Relaxed structures from a DFT study of P on Ge's site next to a vacancy of Ge in GeO2 (P3121)

They can include metastable forms, forms that only their symmetry keeps from distorting, and reference structures, such as a clean host or a free molecule. Many lattices were held, and may come from another functional. Learned potentials proposed many of the starting structures, and made any amorphous part.

A supercell with the defect (22 Ge, 48 O and 1 P atoms, charge -1), relaxed in r2SCAN:
71
Lattice="0 -8.6383 -5.6746 0 8.6383 -5.6746 9.9746 0 5.6746" pbc="T T T"
Ge 2.227 0.028 -9.544
O 1.315 -1.361 -9.023
O 0.723 -3.779 -8.054
O 3.138 0.425 -8.09
Ge 1.49 -2.284 -7.553
Ge 3.83 1.921 -7.53
O 3.145 -2.542 -7.063
O 5.463 1.549 -7.045
O 0.543 1.815 -7.03
O 5.849 -1.967 -6.224
O 0.609 -1.577 -6.21
O 3.027 2.619 -6.133
Ge 4.164 -1.991 -5.729
Ge 6.446 2.153 -5.727
Ge 1.364 2.416 -5.609
Ge 1.208 -6.021 -5.48
O 3.555 -0.425 -5.141
O 0.787 3.992 -5.106
O 5.713 3.552 -5.006
O 0.608 -4.572 -4.778
O 6.774 0.795 -4.696
O 8.687 -1.569 -4.633
O 3.604 5.433 -4.464
O 1.289 1.182 -4.352
O 1.111 -7.368 -4.335
O 3.876 -3.02 -4.336
O 8.372 -2.955 -4.261
Ge 4.791 -4.382 -3.766
Ge 7.548 -0.451 -3.774
Ge 2.43 -0.046 -3.838
Ge 4.628 4.178 -3.793
O 1.521 -1.483 -3.343
O 3.705 -5.637 -3.231
O 6.174 -1.343 -3.161
O 3.513 2.973 -3.191
O 8.698 2.993 -3.223
O 8.435 0.274 -2.441
O 5.566 4.661 -2.423
O 5.763 -4.035 -2.339
O 0.875 -3.6 -2.32
O 3.187 0.403 -2.327
Ge 8.896 -6.519 -1.984
Ge 6.665 5.978 -2.005
P 1.459 -2.206 -1.923
Ge 8.856 1.881 -1.898
O 8.269 5.351 -1.906
Ge 6.368 -2.478 -1.843
Ge 3.681 1.981 -1.747
O 2.974 -2.557 -1.532
O 8.067 -2.539 -1.451
O 5.371 1.712 -1.354
O 0.532 2.036 -1.341
O 0.81 -1.436 -0.862
O 7.936 -5.859 -0.681
O 5.493 -1.889 -0.451
O 7.963 2.417 -0.498
O 2.912 2.693 -0.347
Ge 8.923 -1.871 -0.07
Ge 3.797 -2.008 -0.047
Ge 6.315 2.249 0.016
O 3.347 -0.425 0.528
O 8.274 -0.333 0.465
O 5.797 3.819 0.556
O 8.589 -2.902 1.268
O 6.161 1.186 1.4
Ge 7.313 -0.036 1.911
Ge 9.714 4.551 1.866
Ge 9.401 -4.019 2.345
O 8.726 3.164 2.295
O 6.372 -1.379 2.478
O 8.335 0.529 3.223

A supercell with the defect (22 Ge, 48 O and 1 P atoms, charge -1), relaxed in HSE06:
71
Lattice="0 -8.6383 -5.6746 0 8.6383 -5.6746 9.9746 0 5.6746" pbc="T T T"
Ge 2.23 0.018 -9.537
O 1.328 -1.353 -8.992
O 0.728 -3.772 -8.071
O 3.147 0.443 -8.11
Ge 1.478 -2.291 -7.544
Ge 3.826 1.926 -7.537
O 3.121 -2.533 -7.044
O 5.438 1.547 -7.026
O 0.521 1.803 -7.007
O 5.826 -1.977 -6.252
O 0.586 -1.612 -6.211
O 3.004 2.613 -6.161
Ge 4.159 -1.998 -5.735
Ge 6.444 2.123 -5.729
Ge 1.361 2.406 -5.614
Ge 1.202 -6.037 -5.464
O 3.563 -0.446 -5.126
O 0.779 3.964 -5.095
O 5.706 3.469 -4.947
O 6.858 0.744 -4.776
O 0.618 -4.607 -4.742
O 8.717 -1.597 -4.593
O 3.624 5.397 -4.508
O 3.902 -3.034 -4.356
O 1.32 1.177 -4.368
O 1.127 -7.388 -4.339
O 8.407 -2.957 -4.248
Ge 4.806 -4.381 -3.769
Ge 7.576 -0.464 -3.785
Ge 2.441 -0.047 -3.842
Ge 4.619 4.163 -3.792
O 1.533 -1.471 -3.347
O 3.733 -5.626 -3.22
O 6.201 -1.33 -3.169
O 3.501 2.993 -3.162
O 8.706 2.996 -3.195
O 8.43 0.288 -2.462
O 5.762 -4.002 -2.355
O 5.544 4.689 -2.446
O 0.845 -3.571 -2.324
O 3.193 0.419 -2.348
Ge 8.879 -6.511 -1.972
Ge 6.65 5.98 -2.019
Ge 6.361 -2.457 -1.855
P 1.439 -2.185 -1.93
Ge 8.853 1.873 -1.896
O 8.241 5.351 -1.933
Ge 3.668 1.983 -1.745
O 2.938 -2.549 -1.519
O 8.041 -2.511 -1.437
O 5.346 1.728 -1.341
O 0.491 2.04 -1.304
O 0.784 -1.4 -0.89
O 7.889 -5.844 -0.711
O 5.462 -1.882 -0.487
O 7.94 2.38 -0.512
O 2.886 2.667 -0.355
Ge 3.786 -2.021 -0.056
Ge 8.912 -1.888 -0.06
Ge 6.307 2.234 0.015
O 3.33 -0.463 0.544
O 8.301 -0.36 0.505
O 5.81 3.791 0.577
O 8.589 -2.958 1.232
O 6.17 1.159 1.375
Ge 7.321 -0.035 1.917
Ge 9.722 4.535 1.869
Ge 9.39 -4.024 2.349
O 8.745 3.162 2.31
O 6.395 -1.375 2.478
O 8.318 0.554 3.22

A supercell with the defect (22 Ge, 48 O and 1 P atoms, charge -1), relaxed in PBEsol:
71
Lattice="0 -8.6383 -5.6746 0 8.6383 -5.6746 9.9746 0 5.6746" pbc="T T T"
Ge 2.229 0.033 -9.551
O 1.308 -1.363 -9.041
O 3.133 0.418 -8.081
O 0.728 -3.779 -8.032
Ge 1.493 -2.269 -7.554
Ge 3.826 1.925 -7.531
O 3.154 -2.541 -7.077
O 5.467 1.544 -7.054
O 0.555 1.823 -7.04
O 5.859 -1.962 -6.222
O 0.616 -1.55 -6.207
O 3.035 2.628 -6.123
Ge 4.168 -1.99 -5.733
Ge 6.44 2.15 -5.722
Ge 1.364 2.42 -5.604
Ge 1.211 -6.012 -5.487
O 3.562 -0.413 -5.152
O 0.792 4.002 -5.099
O 5.727 3.582 -5.029
O 0.601 -4.552 -4.802
O 6.717 0.798 -4.661
O 8.685 -1.569 -4.632
O 3.583 5.431 -4.456
O 1.105 -7.359 -4.334
O 3.871 -3.014 -4.33
O 8.372 -2.944 -4.266
O 1.278 1.181 -4.344
Ge 4.794 -4.382 -3.769
Ge 7.539 -0.446 -3.765
Ge 2.438 -0.042 -3.84
Ge 4.628 4.178 -3.803
O 1.521 -1.484 -3.353
O 3.695 -5.639 -3.244
O 6.162 -1.347 -3.154
O 3.518 2.954 -3.213
O 8.699 2.991 -3.24
O 8.444 0.272 -2.432
O 5.556 4.654 -2.416
O 5.766 -4.052 -2.331
O 0.883 -3.609 -2.314
O 3.194 0.392 -2.318
Ge 8.899 -6.525 -1.984
Ge 6.663 5.977 -2.015
P 1.469 -2.201 -1.918
Ge 8.859 1.89 -1.898
O 8.269 5.346 -1.895
Ge 6.369 -2.486 -1.837
Ge 3.69 1.981 -1.75
O 2.996 -2.566 -1.542
O 8.078 -2.556 -1.459
O 5.386 1.704 -1.361
O 0.55 2.036 -1.359
O 0.827 -1.427 -0.841
O 7.956 -5.884 -0.652
O 7.978 2.432 -0.485
O 5.507 -1.9 -0.428
O 2.925 2.703 -0.345
Ge 8.925 -1.862 -0.077
Ge 3.8 -2.01 -0.043
Ge 6.322 2.252 0.018
O 8.261 -0.316 0.438
O 3.364 -0.413 0.523
O 5.801 3.834 0.542
O 8.59 -2.861 1.292
O 6.16 1.199 1.415
Ge 7.316 -0.037 1.906
Ge 9.716 4.556 1.882
Ge 9.404 -4.013 2.343
O 8.711 3.17 2.298
O 6.356 -1.374 2.469
O 8.351 0.513 3.222

A supercell with the defect (22 Ge, 48 O and 1 P atoms, charge -1), relaxed in RPBE:
71
Lattice="0 -8.6383 -5.6746 0 8.6383 -5.6746 9.9746 0 5.6746" pbc="T T T"
Ge 2.222 0.047 -9.541
O 1.283 -1.363 -9.058
O 3.144 0.394 -8.055
O 0.717 -3.801 -8.039
Ge 1.495 -2.281 -7.566
Ge 3.84 1.921 -7.522
O 3.171 -2.566 -7.099
O 5.503 1.553 -7.059
O 0.591 1.821 -7.078
O 5.871 -1.916 -6.189
O 0.637 -1.542 -6.197
O 3.057 2.652 -6.106
Ge 4.158 -1.976 -5.732
Ge 6.455 2.194 -5.708
Ge 1.365 2.436 -5.614
Ge 1.241 -5.995 -5.505
O 3.544 -0.384 -5.165
O 5.76 3.677 -5.066
O 0.778 4.035 -5.132
O 0.636 -4.515 -4.83
O 8.639 -1.544 -4.701
O 6.621 0.881 -4.554
O 3.575 5.468 -4.411
O 1.085 -7.345 -4.335
O 3.833 -3.013 -4.328
O 8.322 -2.94 -4.316
O 1.233 1.199 -4.333
Ge 4.78 -4.384 -3.776
Ge 7.502 -0.424 -3.776
Ge 2.411 -0.033 -3.835
Ge 4.654 4.204 -3.793
O 3.668 -5.649 -3.253
O 1.48 -1.484 -3.346
O 8.674 2.998 -3.261
O 3.548 2.94 -3.24
O 6.122 -1.333 -3.142
O 8.467 0.25 -2.441
O 5.594 4.624 -2.379
O 5.762 -4.07 -2.323
O 0.912 -3.638 -2.298
O 3.205 0.373 -2.311
Ge 6.679 5.989 -1.983
P 1.467 -2.206 -1.899
Ge 8.873 1.886 -1.915
O 8.307 5.388 -1.854
Ge 6.369 -2.491 -1.831
Ge 3.731 1.971 -1.76
O 3.01 -2.558 -1.533
O 8.096 -2.579 -1.477
O 5.439 1.666 -1.379
O 0.604 2.014 -1.392
O 0.815 -1.433 -0.819
O 8.023 -5.912 -0.607
O 8.021 2.456 -0.477
O 5.538 -1.883 -0.397
O 2.975 2.731 -0.351
Ge 8.931 -1.864 -0.079
Ge 3.815 -1.983 -0.023
Ge 6.35 2.259 0.017
O 8.267 -0.305 0.439
O 3.386 -0.364 0.527
O 5.813 3.855 0.529
O 8.551 -2.883 1.281
O 6.159 1.217 1.436
Ge 7.309 -0.046 1.919
Ge 9.684 4.56 1.863
Ge 9.414 -4.007 2.342
O 8.681 3.153 2.294
O 6.313 -1.378 2.474
O 8.372 0.46 3.255
Ge 8.928 2.085 3.689
